First-principles data

| crystal | symmetry | system | functional | remark | result |
|---|---|---|---|---|---|
| amorphous In-Zn oxide (In:Zn = 1:1) | - | O atom (bonded to 1 In and 3 Zn; 3.87 Å from the defect) at interstitial H (charge +1; as a hydroxyl; nearest metals Zn at 2.3 Å, Zn at 2.3 Å, Zn at 2.6 Å, Zn at 2.9 Å and In at 3.0 Å) | r²SCAN | such values missed their lab check; a learned potential made the glass | quadrupole coupling C_Q of ¹⁷O -2.57 MHz; field-gradient asymmetry η 0.62 |
| monoclinic Ga2O3 | - | complex of a substitutional Hf impurity at the Ga site and a substitutional Li impurity at the Ga site, charge 0, spin 1/2, on the Ga site with 6 O at a mean 2.00 Å and the Ga site with 6 O at a mean 2.00 Å, about C1 symmetry, nucleus: Hf with 6 O at 1.93 to 2.23 Å, part of the defect, 4.73 Å from the atom with the most spin | r2SCAN on HSE06 geometries | - | net spin on the atom (in its Voronoi cell) 0.000 electrons |
| nitrided SiO2 layer on (11-20)-oriented 4H-SiC | - | Si atom (bonded to 4 C at 1.85 to 1.96 Å; 3.0 Å from the defect's centre; 5.3 Å into the 4H-SiC from the other interface) at interstitial H (charge +1; 7.3 Å into the 4H-SiC from the interface) in a stack | HSE06 ΔSCF | atoms' shifts narrowly missed their lab check; one small model of the interface; the frozen core made Si's shifts 12% too large in test molecules | core-level Si 2p binding-energy shift (relative to the mean line inside the 4H-SiC without the defect) 0.98 eV |
| ZnInGaO4 | R3m | Mg at an interstitial site, ordered cell, q = +2, no phonon-electron scattering, isotropic average | HSE06 (partly with r2SCAN force constants) + T-matrix and Boltzmann transport | the same calculation in r2SCAN missed its lab check on dopants that give free carriers; the defect's scattering is probably a little low; the real, disordered material conducts heat much less well | threshold defect concentration (lowering the lattice thermal conductivity at 300 K by 50%) 6.9e+20 cm⁻³ |
| the gas-phase ligand exchange ZrF4 + SiH(CH3)3 → ZrHF3 + SiF(CH3)3 | - | - | transition-state theory with Eckart tunneling on PW6B95-D3(BJ)//ωB97X-D3(BJ) | not checked against measurements | log10 of the rate constant in cm³ molecule⁻¹ s⁻¹ (100 °C, high-pressure limit) -25.1; log10 of the rate constant in cm³ molecule⁻¹ s⁻¹ (200 °C, high-pressure limit) -22.8; log10 of the rate constant in cm³ molecule⁻¹ s⁻¹ (300 °C, high-pressure limit) -21.3; log10 of the rate constant in cm³ molecule⁻¹ s⁻¹ (400 °C, high-pressure limit) -20.3 |
| diamond cubic Si | Fd-3m | B on Si's site next to interstitial Ni, charge 0, spin 1/2, about Cs symmetry | PBEsol on HSE06 geometries | another electronic state than HSE06's | net spin on all the B atoms 0.01 electrons; net spin on all the Ni atoms 0.07 electrons; net spin on all the Si atoms 0.91 electrons |
| O_i in a-Ga-Zn-O (Ga:Zn = 5:1) | - | site stable as a peroxide ion at charge 0, where one O sits 1.89 Å from Ga and the other 1.93 Å and 1.96 Å from Ga atoms | DD-PBE0 | a learned potential made the glass; not checked against measurements, and a related check on crystals missed; a single hole may be bound too weakly; one site in one model; a lower form of another sort isn't counted | effective correlation energy U -1.29 eV |
| low quartz (SiO2) | - | complex of a substitutional Ge impurity at the Si site and a substitutional Hf impurity at the Si site, charge -1, spin 1/2, about C1 symmetry, nucleus: Ge with 4 O at 1.79 to 1.96 Å, part of the defect and with the most spin | HSE06 | a lower, rearranged state exists; the isotropic part lacks core polarization | isotropic ⁷³Ge hyperfine coupling a -785 MHz; axial ⁷³Ge hyperfine coupling b (A∥ = a + 2b) -16.9 MHz |
| amorphous mixed oxide of indium, gallium and zinc in the atomic proportions 1:2:1 | - | O atom (bonded to 2 Ga and 1 Zn at 1.85 to 1.89 Å), non-defective cell, melt-quench realization 7 | r²SCAN | such values missed their lab check; a learned potential made the glass | quadrupole coupling C_Q of ¹⁷O 5.12 MHz; field-gradient asymmetry η 0.60 |
| CH3N(CH3)CH2CH2NCH3_ads → CH3N(CH3)CH2CHNCH3_ads + H_ads on aluminum-terminated NiAl(100) | - | - | rev-vdW-DF2 | this method missed its lab check | activation barrier from the adsorbed reactant 0.88 eV |
| H interstitial in amorphous In-Sn-Zn-O (In:Sn:Zn = 3:1:2) | - | - | DD-PBE0 | a learned potential made the glass; not checked against measurements | standard deviation over sites of the lowest single-hop barrier (charge +1, the proton moves to another O) 0.21 eV |
| zinc blende InP | F-43m | complex of a substitutional Mg impurity at the In site and a P antisite on the In site, defect charge of +1 | r²SCAN | such values missed their lab check, which had only other elements; one k-point can split like atoms by about 0.3 eV | initial-state P 2p binding-energy shift from the perfect crystal (one atom 4.1 Å from the defect's centre) 1.13 eV; initial-state P 2p binding-energy shift from the perfect crystal (one atom 4.3 Å from the defect's centre) -0.30 eV; initial-state In 3d binding-energy shift from the perfect crystal (one atom 4.6 Å from the defect's centre) 0.44 eV; initial-state In 3d binding-energy shift from the perfect crystal (mean over 3 atoms 5.5 Å from the defect's centre) 0.46 eV |
| Rh | Fm-3m | random distribution of S on the Rh sublattice, 12.0 defects per 100 lattice sites | r2SCAN on PBEsol geometries | many defects may have changed form on relaxing; not fully relaxed | density of states at the Fermi level 1.2 states/(eV atom) |
| baddeleyite (ZrO2) | - | complex of a substitutional Sc impurity at the Zr site and a missing O atom, charge +2, spin 1/2, on the O site with 3 Zr at a mean 2.09 Å, about C1 symmetry, nucleus: Zr with 6 O at 2.03 to 2.26 Å, 3.61 Å from the atom with the most spin | PBEsol on HSE06 geometries | the sign means little, as η is near 1 | quadrupole coupling eQVzz/h of ⁹¹Zr 44.5 MHz |
| Ni2Si | Pnma | Fe diffusing interstitially, lattice parameters b < a < c | r²SCAN | - | Bader charge of Fe (in the lowest state) 0.33 e; magnetic moment of Fe (in the lowest state) 2.25 μB; relaxation volume (in the lowest state) 19.3 Å³; shortest Fe-Si distance (in the lowest state) 2.36 Å; shortest Fe-Ni distance (in the lowest state) 2.61 Å |
| (10-14) surface of CoCl2 with one extra CoCl2 unit | - | reaction Co(N2H4)* + 2 Cl* → CoCl2(N2H4)(g) at the added Co atom (originally bonded to 4 Cl), A = 1.49 nm² per surface cell | r2SCAN+rVV10 | not checked against measurements | desorption energy of the etch product 2.22 eV |
| P-3m1 hexagonal La2O3 (0001) film, free-standing, 4 cation layers | - | planes indexed in a 3.9 × 3.9 × 6.1 Å lattice, (2×2) surface mesh, loading of 3 NH3/53 Å² on each face | r2SCAN+rVV10 | not checked against measurements | mean bond length in cation layer 1 (counted from the surface, mean of both faces) 2.449 Å; mean bond length in cation layer 2 (counted from the surface, mean of both faces) 2.446 Å |
| amorphous In-Ga-Zn oxide (In:Ga:Zn = 2:3:1) | - | O atom (bonded to 2 In and 2 Ga; 3.00 Å from the defect) at interstitial H (charge -1; as H on metal; nearest metals In at 1.7 Å, In at 3.0 Å, Ga at 3.1 Å, Ga at 3.3 Å and Ga at 3.6 Å) | r²SCAN | not checked against measurements; a learned potential made the glass; usually not the lowest form at this charge; without the cell's charged background, about 0.2 eV higher per unit of positive charge; with the core hole its sign may differ | initial-state O 1s binding-energy shift (relative to its element's mean in the defect-free film) 0.20 eV; initial-state O 1s binding-energy shift (relative to the same atom without the defect) -0.25 eV |
| SiO2 on Si0.75Ge0.25(001) strained to Si | - | Si dangling bond (backed by two Si and one Ge, a model of the Pb1 centre) with P in place of the Si near the interface, 1.0 Å into the Si0.75Ge0.25 from interface 1 | HSE06 | one site in one model | net spin moment (charge state 0) 0.00 μB; length of the P atom's shortest bond, to Si (charge state 0) 2.253 Å; intrinsic atomic orbital (IAO) charge of the P atom (charge state 0) -0.29 e |
| the aqueous half-reaction [TiOCl3(H2O)2]⁻ + H⁺ + e⁻ ⇌ [TiCl3(OH)(H2O)2]⁻ | - | - | ωB97M-V/SMD//B3LYP-D4 with no outer waters | this method missed its lab check; the method's mean absolute error on like measurements is 0.49 V | standard reduction potential vs SHE 0.14 V |
| cristobalite-like GeSe2 | I-42d | substitutional C impurity at the Se site | r2SCAN+rVV10 with HSE06 band edges | - | transition level above valence band (+1/-1) 0.76 eV; transition level below conduction band (+1/-1) 1.62 eV |
| periclase (MgO) | - | substitutional Nb impurity at the Mg site, charge +1, spin 1, about D4h symmetry, nucleus: O with 6 Mg at 2.08 to 2.11 Å, 4.7 Å from the atom with the most spin, mean of 8 alike | DD-PBE0 on HSE06 geometries | - | isotropic ¹⁷O hyperfine coupling a -0.38 MHz; axial ¹⁷O hyperfine coupling b (A∥ = a + 2b) -0.15 MHz; quadrupole coupling eQVzz/h of ¹⁷O -0.05 MHz; net spin on the atom (in its Voronoi cell) 0.001 electrons |
| amorphous mixed oxide of indium, gallium and zinc in the atomic proportions 5:1:3 | - | O atom (bonded to 2 In and 2 Zn; 3.98 Å from the defect) at an O vacancy with one H 2.5 Å away (charge -1; as H on metal; the missing O was bonded to 2 In, 1 Ga and 1 Zn; the metals nearest to the vacant site are In at 1.8 Å, In at 1.9 Å, In at 2.7 Å, In at 3.3 Å and Ga at 3.6 Å) | LAK on r2SCAN geometries | such values missed their lab check; a learned potential made the glass; it may ionize in a larger cell; metals trap two of the electrons, and in HSE06 such forms are almost never as stable as charge +1 | quadrupole coupling C_Q of ¹⁷O -1.76 MHz |
| O vacancy with 2 N in place of 2 O beside it near the interface of amorphous ZrO2 on amorphous Al2O3 | - | at a depth of 0.1 Å in amorphous Al2O3 from interface 1 | HSE06 | one site in one model; the defect moves or rebonds away from this site | net spin moment (charge state +1) 1 μB; largest Hirshfeld spin of one atom, on N (charge state +1) 0.72 μB |